First-principles data

gaseous CoCp(CO)(N2) (name: carbonyl(cyclopentadienyl)(dinitrogen)cobalt) was studied in G0W0@ωB97X-D3(BJ)//ωB97X-D3(BJ) (remark: not checked against measurements; a ground state's spin is unsure), where its binding energy of occupied level 19 counted down from the HOMO, degenerate levels counted once equals 27.3 eV, its binding energy of occupied level 20 counted down from the HOMO, degenerate levels counted once equals 34.2 eV and its binding energy of occupied level 21 counted down from the HOMO, degenerate levels counted once equals 34.4 eV. Rh diffusing by the vacancy mechanism in PtAl$_2$ (Fm$\bar{3}$m) (on Al's site, paired with a vacancy of Al) was studied in r²SCAN (remark: this method missed its lab check), where its activation energy for diffusion with a frozen-in vacancy concentration equals 1.23 eV. Within B3LYP-D4/C-PCM with no outer waters, the [Y(C$_2$HO$_4$)(H$_2$O)$_6$]²⁺ complex in water (square antiprismatic, singlet, ligand bound by 2 carboxyl O, protonated at carboxyl O; ligand, in any protonation state: oxalate) is found to have a highest vibrational wavenumber in the harmonic approximation of 3836 cm-1. rutile GeO$_2$ (P42/mnm) containing 2.2×10²¹ cm⁻³ substitutional Si on Ge sites (6.25% site fraction) (periodic array of neutral dopants, at the undoped r2SCAN lattice, no spin-orbit coupling) was studied in r²SCAN (remark: the same calculation in HSE06 missed its lab check), where its computed bandgap shift upon doping, measured between the host-like band edges equals 0.007 eV. A surface W atom (bonded to 2 O and 10 W, and to In of the adsorbate; 1.2 Å below the adsorbate-free surface's top heavy atom) beside the adsorbed product of the step InMe3 → InMe2* + Me* on (110) surface of tungsten with a 2×1 superstructure of oxygen in threefold hollows at half-monolayer coverage (coverage 0.88 per nm²) was studied in r2SCAN ΔSCF on r2SCAN+rVV10 geometries (remark: its lab check passed, but had no case like this; the product may have lower forms), where its W 4f7/2 core-level binding energy (CLBE, Fermi-level reference, aligned to one measured peak) equals 31.71 eV, its W 4f7/2 BE shift from the substrate signal equals 0.32 eV, its W 4f7/2 initial-state shift vs. the substrate line equals 0.41 eV and its relaxation contribution to the W 4f7/2 chemical shift with respect to the substrate peak equals -0.09 eV. Within rev-vdW-DF2, CHCHNH$_2$ on Co/Si-terminated CoSi$_2$(110) is found to have an adsorbate net charge from Bader charge analysis of -1.02 e, an adsorption-induced work function change at a coverage of one adsorbate per 1.21 nm² of -0.83 eV and an ω$_{max}$ of the adsorbate (harmonic) of 3306 cm-1. The point defect P$_\text{i}$ in NbAl$_3$ (I4/mmm) (under 1 bar each of PH3 and H2, if no compound forms) was studied in PBEsol on rescaled r2SCAN geometries (remark: not checked against measurements), where its log10 of the phosphorus solubility (atoms per host atom) at 100 °C equals -49.5, its log10 of the phosphorus solubility (atoms per host atom) at 400 °C equals -27.0 and its log10 of the phosphorus solubility (atoms per host atom) at 800 °C equals -16.5. the dissociation of adsorbed Co(CO)$_4$ into adsorbed Co(CO)$_3$ and CO on the Co/Si-terminated CoSi(100) surface bearing 5.1 CH$_3$ per nm² (1.17 nm² cell) was studied in harmonic transition-state theory on RPBE//rev-vdW-DF2 (remark: a pose with a barely broken bond is lower; an adsorbed state may be short-lived; it may split as it lands; the barrier may be too low, as DFT didn't follow the whole path; no saddle was found on the path; may be too fast, as any rise to the separated fragments isn't counted), where its log₁₀ of the forward rate constant k$_f$ (s⁻¹) at 200 °C equals 11.0, its log₁₀ of the forward rate constant k$_f$ (s⁻¹) at 300 °C equals 11.3 and its log₁₀ of the forward rate constant k$_f$ (s⁻¹) at 400 °C equals 11.6. Within PBEsol ΔSCF on r2SCAN+rVV10 geometries, a surface O atom (bonded to Hf, and to W of the adsorbate; 2.6 Å below the adsorbate-free surface's top heavy atom) beside intact adsorbed WF6 on F-terminated amorphous HfO$_2$ (6.7 F nm⁻²) (coverage 0.84 per nm²) (remark: its lab check passed, but had no case like this; one small patch, and a learned potential made the glass; the surface is metastable, as it has a lower form; a bond of the surface opens) is found to have an E$_B$(O 1s) (adsorbate-free surface E$_{vac}$ = 0, calibrated to one experimental line) of 536.66 eV and an O 1s BE shift from the substrate signal of 0.88 eV. Within r2SCAN on HSE06 geometries, the Al$_\text{Ti}$–F$_\text{O}$ complex in anatase TiO$_2$ (I4$_1$/amd) (charge +1, spin 1/2, about C1 symmetry, nucleus: O with 1 Al at 1.84 Å and 2 Ti at 1.90 to 1.98 Å, 2.65 Å from the atom with the most spin) (remark: a lower, rearranged state exists; in a test radical the isotropic part was over 25% off the all-electron value) is found to have a ¹⁷O A$_{iso}$ of -12.1 MHz and an anisotropic ¹⁷O hyperfine coupling constant b (A∥ = a + 2b) of -9.18 MHz. The reaction O-H* + SiH3(NiPr2) → O-SiH3* + HNiPr2 (first ligand exchange) on AlN(10$\bar{1}$0) with OH on every surface Al and H on every surface N, one per atom (0.93 nm² cell) was studied in r2SCAN+rVV10 (remark: the saddle may be that of another motion), where its zero-point energy correction to the activation energy from the adsorbed state equals 0.03 eV and its zero-point vibrational contribution to the energy of the activated complex, relative to the separated reactants equals 0.05 eV. Within PBEsol ΔSCF on r2SCAN+rVV10 geometries, a Sb atom (in C6H18Cl2GeSbSi2; bonded to Ge and 2 Si) of the adsorbed product of the step O-GeCl3* + Sb(SiMe3)3 → O-GeCl2(Sb(SiMe3)2)* + SiMe3Cl (earlier: GeCl4 binds at O-H and loses Cl as HCl) on hydroxylated α-cristobalite SiO$_2$(101) (single silanols, 4.9 OH/nm²) (coverage 0.61 per nm²) (remark: not checked against measurements; the product may have lower forms; less sure, as electrons probably drifted into a level that the hole pulls down) is found to have a core-level Sb 3d5/2 binding-energy shift (relative to Sb bonded to 3 Si in gaseous Sb(SiMe3)3) of 0.91 eV. an O vacancy near the interface of HfO2 on GaAs(110) (4.2 Å into the amorphous HfO2 from interface 1, the upper (110) face of GaAs against HfO2, at a site bonded to 4 Hf, Fermi level at the VBM of GaAs, against O2 molecules) was studied in r²SCAN (remark: one site in one model; a lower electronic state wasn't relaxed; not checked against measurements), where its ΔH$_f$ (q = -2) equals 9.14 eV. Mn on Ga's site next to S on N's site in wurtzite GaN (P63mc) (charge 0, spin 5/2, about Cs symmetry, nucleus: S with 3 Ga at 2.23 to 2.25 Å and 1 Mn at 2.33 Å, part of the defect, 2.33 Å from the atom with the most spin) was studied in DD-PBE0 on HSE06 geometries, where its ³³S quadrupolar coupling constant C$_Q$ equals 7.65 MHz and its spin density integrated over the atom's Voronoi cell equals 0.077 electrons. Within HSE06 on r2SCAN geometries, a Ga atom (bonded to 6 O; 3.18 Å from the defect) at an O vacancy holding one H (charge -1; as H on metal; the missing O was bonded to 3 Ga; nearest metals Ga at 1.7 Å, Ga at 1.7 Å, Ga at 2.0 Å, Ga at 3.3 Å and Ga at 3.3 Å) in amorphous Ga$_2$O$_3$ (remark: such values missed their lab check; a learned potential made the glass; metals trap two of the electrons) is found to have a ⁷¹Ga quadrupolar coupling constant C_Q of 15.9 MHz. Within HSE06 ΔSCF on r2SCAN+rVV10 geometries, an O atom (in C2H3O2; bonded to C, and to Zr of the surface) of reacted acetic acid (split into C2H3O2 (on Zr) and H (on O)) on hydroxylated monoclinic ZrO$_2$ (001) facet with 7.5 μ-OH groups per nm² (coverage 0.93 per nm²) (remark: its lab check passed, but had no case like this; other products may be lower) is found to have an E$_B$(O 1s) (adsorbate-free surface E$_{vac}$ = 0, calibrated to one experimental line) of 536.57 eV and an O 1s BE shift from the substrate signal of 1.52 eV. Within PBE0-D3(BJ)//ωB97X-D3(BJ), electron-impact ion-pair formation from the gas-phase ScCl$_3$–tetrahydrofuran adduct, giving ScCl$_3$⁻ and the THF radical cation with the electron scattered (thf: tetrahydrofuran) (remark: not checked against measurements) is found to have a thermochemical threshold E$_{th}$(0 K) of 8.82 eV. The etch reaction AlF3(s) + 2 H2O(g) → AlF(OH)2(g) + 2 HF(g) of AlF$_3$ (bulk) (R-3c) was studied in r2SCAN+rVV10, where its ΔE$_{overall}$ per atom removed equals 4.37 eV. The point defect Ge$_\text{Hf}$ in ordered Hf$_{0.5}$Zr$_{0.5}$O$_2$ (Pc) (net spin 1 μB at charge -1 and 0 μB at charge -2) was studied in r²SCAN (remark: one charge is never the lowest (negative U); the host also self-traps holes; such energies were too low in their lab check), where its vertical emission energy for radiative hole capture at charge state -2 equals 1.74 eV and its E$_{abs}$ for hole photoemission to the valence band from q = -1 (vertical) equals 4.05 eV. Ag hopping between interstitial positions in Hf (P6$_3$/mmc) was studied in RPBE on r2SCAN geometries (remark: not checked against measurements), where its highest saddle-point energy along the Ag diffusion path relative to bulk Ag equals 3.58 eV. the aqueous oxidation of the Si-H bond of SiH(CH3)2-H (a cluster model of hydrogen-rich SiC or SiCO) by HO2⁻ (3 further explicit waters, etchant at 1 mol/L, one-step oxidation) was studied in PBE0-D3(BJ)/SMD//B3LYP-D4 (remark: this method missed its lab check), where its Gibbs free energy of association of the separated reactants into the reactant complex at 25 °C equals 17.3 kJ mol⁻¹, its ΔG$_{TS}$ relative to separated reactants, Si-O formation, H-O formation, Si-H scission, O-O scission and H transfer, 25 °C equals 78.1 kJ mol⁻¹ and its ΔG of the product complex vs. separated reactants (25 °C) equals -422.7 kJ mol⁻¹. Within optB86b-vdW on r2SCAN geometries, Pd on Ti's site in Ti2N (P42/mnm) (rich limits set by the pure elements or spontaneous vacancies, ignoring other compounds) (remark: not checked against measurements) is found to have a Pd impurity formation energy in the Ti-rich limit, referenced to bulk Pd of 2.74 eV and a Pd impurity formation energy in the N-rich limit, referenced to bulk Pd of 0.56 eV. Within GGA-PBEsol, the band of the symmetric C-H stretch of CH2 bonded to C and N (3 modes per cell) at the reacting site after the step Si-H* + Hf(NEt2)4 → Si-Hf(NEt2)3* + HNEt2 on H–Si(100)(2×1) with one Si–H bond per dimer atom (1.2 nm² cell) (remark: the product may have lower forms) is found to have an intensity-weighted mean harmonic frequency of 2857 cm-1. a Si DB backed by three Si atoms near the Si(001)/Al$_2$O$_3$ interface (0.5 Å into the Si from interface 2, the lower (001) face of Si against Al2O3, total charge 0, reaction: Si-H + H′2 → Si-H′ + HH′) was studied in HSE (remark: one path at one site in one model; this method missed its lab check), where its forward activation energy equals 2.59 eV, its activation energy of the reverse reaction equals 2.51 eV and its E$_{FS}$ − E$_{IS}$ equals 0.08 eV.